Calculations on MgLi2Se2 (P42/nmc) with DD-r²SCANH with spin-orbit coupling yield a computed band gap of 4.50 eV.
Calculations on t-MnLiO2 with HSE06 hybrid DFT yield a magnetic moment of 0.00 μB per atom.
Calculations on the (101) surface of Y2ZnTe4 (Pnma) with r2SCAN meta-GGA yield a surface energy of 0.37 J/m².
With r2SCAN meta-GGA, we obtain for the (101) face of Nb3LaO9 (Pnma) a surface energy of 1.00 J/m².